Computed values

When an O atom (bonded to 3 In and 1 Ga; 2.56 Å from the defect) at interstitial H (charge -1; as H on metal; nearest metals In at 1.8 Å, In at 1.8 Å, Ga at 2.7 Å, Ga at 3.1 Å and In at 3.2 Å) in InGaZnO4 in the amorphous phase is calculated with HSE06 on r2SCAN geometries (remark: such values missed their lab check; a learned potential made the glass; usually not the lowest form at this charge; the sign means little, as η is near 1), the ¹⁷O quadrupolar coupling constant C_Q is -2.86 MHz.